First-principles data

ordered Sn<sub>0.5</sub>Ge<sub>0.5</sub> (R-3m, no. 166) by DFT-PBE (remark: doubtful) => density of states within about 0.2 eV of the Fermi level 0.056 states/eV per atom
ordered Ga<sub>0.5</sub>Al<sub>0.5</sub>N (R-3m, no. 166), (11-20)-oriented surface, d<sub>slab</sub> = 7.3 Å by DFT-PBEsol => mean distance to the nearest neighbour 1.985 Å, distance between the film's outermost nuclei 5.843 Å, shortest distance between two atoms 1.921 Å
C<sub>3</sub>GeSi<sub>3</sub>Sn (R3m, no. 160), (11-20)-oriented surface, d<sub>slab</sub> = 5.0 Å by DFT-PBE (remark: doubtful: it includes the strain energy of another functional's geometry) => surface energy 1.14 J/m2
Ga3Al2P3As2 (R3m), (11-20) surface, 3.9 Å film by DFT (LDA) => ionization energy 5.76 eV
lithium antimonide (Pm-3m, no. 221), (111)-oriented surface, d<sub>slab</sub> = 4.7 Å by MACE-MPA-0 (machine-learned potential) => surface energy 0.40 J/m2
ordered In<sub>0.75</sub>Ga<sub>0.25</sub>Sb<sub>0.5</sub>P<sub>0.5</sub> (Amm2, no. 38) by DFT-PBEsol => longitudinal speed of sound in a polycrystal 4.126 km/s, transverse speed of sound in a polycrystal 2.241 km/s, elastic Debye temperature 244.2 K
cesium lead cadmium chloride (Cs<sub>2</sub>PbCdCl<sub>6</sub>) (P4/mmm, no. 123) by DFT-PBE => calculated widest gap near the Fermi level 2.009 eV, calculated gap between filled and empty levels 2.009 eV
ordered ZnS<sub>0.6</sub>Se<sub>0.4</sub> (R3m, no. 160), (11-20)-oriented surface, d<sub>slab</sub> = 5.8 Å by SevenNet-0 (machine-learned potential) => surface energy 0.39 J/m2
BiSbSeTe2 (C2/m) by PBE+D3(BJ) => energy of formation -0.25 eV/atom
Ga2Se2S (P1) by DFT-PBE => density 4.387 g/cm³, mean distance to the nearest neighbour 2.395 Å, lattice constant a 6.631 Å, lattice constant b 6.724 Å, lattice constant c 6.749 Å, mean distance from Se to its 2 nearest neighbours 2.430 Å
SnGe4 (C2/m) by DFT-PBEsol => energy of formation 0.03 eV/atom
gallium aluminum arsenide (Ga<sub>4</sub>Al<sub>3</sub>As<sub>7</sub>) (Cm, no. 8), Be dopant on an Al site (Be<sub>Al</sub>) (site 2 of 3), 1/6 substitution by DFT-PBEsol => calculated widest gap near the Fermi level 0.789 eV, calculated gap between filled and empty levels 0.000 eV
iron zinc oxide (Fe<sub>5</sub>ZnO<sub>8</sub>) (F-43m, no. 216), neutral Fe vacancy (V<sub>Fe</sub>) (6-fold site), 28-atom supercell, referenced to the pure elements by DFT-PBEsol (remark: doubtful) => defect formation energy 1.73 eV
cadmium indium aluminum oxide (CdInAlO<sub>4</sub>) (R3m, no. 160), (11-20)-oriented surface, d<sub>slab</sub> = 6.6 Å by DFT-PBEsol => ionization energy 6.14 eV
yttrium indium gallium nitride (YIn<sub>2</sub>GaN<sub>4</sub>) (Cm, no. 8), (010)-oriented surface, d<sub>slab</sub> = 5.4 Å by DFT-PBE => electron affinity 3.92 eV
ordered Ca<sub>3</sub>Sn<sub>0.5</sub>Ge<sub>0.5</sub>O (P4/mmm, no. 123) by SevenNet-0 (machine-learned potential) => bulk modulus 56 GPa
MgO<sub>2</sub>S<sub>3</sub>Zn<sub>4</sub> (Imm2, no. 44) by r2SCAN+D3(BJ)-ATM => calculated band gap 1.36 eV
WMoTe4 (Pmn21), sheet, 2 layers by PBE+D3(BJ) => cleavage energy 0.60 J/m2
TiPtNiAl<sub>3</sub> intermetallic (Amm2, no. 38), (010)-oriented surface, d<sub>slab</sub> = 7.8 Å by DFT (r2SCAN) => work function 4.47 eV
In2SbI, sheet by DFT-PBE (remark: doubtful) => ionization energy 4.79 eV
ordered LiZnP<sub>0.5</sub>As<sub>0.5</sub> (R3m, no. 160), (11-20)-oriented surface, d<sub>slab</sub> = 6.2 Å by hybrid DFT (HSE06) => calculated band gap 1.36 eV
ordered MoS<sub>0.5</sub>Se<sub>1.5</sub> (P2/m, no. 10), 2D sheet, 1 monolayer by LAK (remark: doubtful) => electron affinity 3.68 eV
rutile GeO2 (P42/mnm), (100) surface, 6.6 Å film by HSE06@PBE => electron affinity 5.78 eV
ordered AlP<sub>0.25</sub>As<sub>0.5</sub>Sb<sub>0.25</sub> (Pmm2, no. 25), neutral Sb vacancy (V<sub>Sb</sub>), 32 atoms/cell by DFT-PBE => net spin moment of the cell 1 μB